First-principles data

With derived from the RPA on the spins' coupling (on r2SCAN+U's orbitals), we obtain for MnFe2O4 (P4122) an absolute RPA energy difference between the ferromagnetic state and the lowest-energy competing magnetic order of 256 meV per magnetic atom.